Calculated properties

Pt2CoGa (I4/mmm) | r2SCAN | largest local moment 2.04 Bohr magnetons | magnetic polarization J 0.46 T | magnitude of the spin polarization at the Fermi level 6 % | energy by which FM order is favored over the best competing order 95 meV per magnetic atom
Sr23O22(O2)2 (Pmmm) | r2SCAN (remark: the magnetic order is undecided) | largest local moment 0.24 Bohr magnetons | magnetic polarization J 0.03 T | magnitude of the spin polarization at the Fermi level 80 % | energy by which FM order is favored over the best competing order 0.0 meV per magnetic atom
FeCo3Pt2 (P4/mmm) | r2SCAN | largest local moment 2.97 Bohr magnetons | magnetic polarization J 1.46 T | magnitude of the spin polarization at the Fermi level 56 % | energy by which FM order is favored over the best competing order 43 meV per magnetic atom
Sc7CrO12 (C2/c) | HSE06 (remark: the magnetic order is undecided) | largest local moment 2.50 Bohr magnetons | magnetic polarization J 0.15 T | energy by which FM order is favored over the best competing order 0.0 meV per magnetic atom
Y7NiPd2 (Cmc21) | r2SCAN | largest local moment 0.19 Bohr magnetons | magnetic polarization J 0.10 T | magnitude of the spin polarization at the Fermi level 22 %
SrMnSi (P4/nmm) | r2SCAN+rVV10 | largest local moment 3.42 Bohr magnetons | magnetic polarization J 0.00 T | magnitude of the spin polarization at the Fermi level 0.00 % | energy by which FM order is favored over the best competing order -8.9 meV per magnetic atom
Fe3GaC (R-3m) | r2SCAN | largest local moment 2.29 Bohr magnetons | magnetic polarization J 0.00 T | magnitude of the spin polarization at the Fermi level 0.00 % | energy by which FM order is favored over the best competing order -117 meV per magnetic atom
NbO2 (P21/c) | r2SCAN | largest local moment 0.33 Bohr magnetons | magnetic polarization J 0.00 T | magnitude of the spin polarization at the Fermi level 0.00 % | energy by which FM order is favored over the best competing order -33.6 meV per magnetic atom
SrFe2Ni3 (P6/mmm) | r2SCAN | largest local moment 3.02 Bohr magnetons | magnetic polarization J 0.96 T | magnitude of the spin polarization at the Fermi level 29 % | energy by which FM order is favored over the best competing order 68 meV per magnetic atom
TiVO4 (C2/m) | r2SCAN+U+rVV10 (remark: the magnetic order is undecided) | largest local moment 0.72 Bohr magnetons | magnetic polarization J 0.17 T | energy by which FM order is favored over the best competing order 0.0 meV per magnetic atom
NiHf8C4S8 (P3m1) | PBEsol (remark: the magnetic order is undecided) | largest local moment 0.32 Bohr magnetons | magnetic polarization J 0.02 T | magnitude of the spin polarization at the Fermi level 27 % | energy by which FM order is favored over the best competing order 1 meV per magnetic atom
fcc Fe (Fm-3m) | r2SCAN | largest local moment 2.94 Bohr magnetons | magnetic polarization J 2.71 T | magnitude of the spin polarization at the Fermi level 65 % | energy by which FM order is favored over the best competing order 288 meV per magnetic atom; vs lab value: ordered moment = 0.7 μB (γ (fcc), for Fe, approximate, metastable γ-Fe at low temperature); Fe (fcc, Fm-3m): saturation moment per atom = 2.5 μB (film, metastable fcc, epitaxial, high-spin, lattice constant 3.65 A)